With HSE06 hybrid DFT, we obtain for In2B2NAs3 (Amm2) (remark: doubtful: it relaxed to a cell whose proportions differ from the given one's by over 8%) an average DOS within approximately ±0.2 eV of the Fermi level of 0.248 states/eV per atom.

Calculations on Ca2Ir4InGe3 (P-4m2) with r²SCAN+D3(BJ) yield an average DOS within approximately ±0.2 eV of the Fermi level of 0.410 states/eV per atom.

Experiment gives unstrained MnAl (τ, P4/mmm) an ordered moment of 1.94 μB (for Mn). With DFT-LDA, we obtain for MnAl (Pm-3m) ((001)-plane biaxial strain: +1.6%) an average DOS within approximately ±0.2 eV of the Fermi level of 0.993 states/eV per atom, a mean Fermi velocity ⟨vF⟩ of 2.910 10⁵ m/s, a spin polarization ratio near the Fermi energy of -80.49 %, a highest spin magnetic moment among all atomic sites of 1.678 μB, a strain-induced change in total energy of -0.413 meV atom⁻¹ and an average in-plane stress (tensile positive) of 0.617 GPa.

With HSE06 hybrid DFT, we obtain for Ti3WCo2Ge3 (Amm2) an average DOS within approximately ±0.2 eV of the Fermi level of 0.386 states/eV per atom.